DFT results

At the r2SCAN+SOC level, holes in scheelite-type ScVO4 in I41/a shows a thermopower at 900 K for a doping level of 1e+18 cm⁻³ of 848 μV K⁻¹, a thermopower at 900 K for a doping level of 1e+19 cm⁻³ of 650 μV K⁻¹, a thermopower at 900 K for a doping level of 1e+20 cm⁻³ of 452 μV K⁻¹ and a thermopower at 900 K for a doping level of 1e+21 cm⁻³ of 255 μV K⁻¹.
According to DFT (r2SCAN), PbFCl-type CaHCl in P4/nmm (at 600 K) has a cubic anharmonic force as a percentage of the harmonic force at classical thermal displacements of 25, a % of heat-carrying phonon scattering from 4ph processes of 27 and a coherence contribution to lattice thermal conductivity in percent of 13.
According to r2SCAN+rVV10, PdLaSb₂ in P4/nmm has a % change in a per 1% change in cell volume of 0.30 and a percentage change in lattice constant c for a volume change of 1% of 0.41.
According to r2SCAN+rVV10, YbFrCl₃ in Pm3̄m has a first moment of the normalized francium partial phonon density of states of 38 cm⁻¹, a first moment of the normalized ytterbium partial phonon density of states of 91 cm⁻¹ and a first moment of the normalized chlorine partial phonon density of states of 138 cm⁻¹.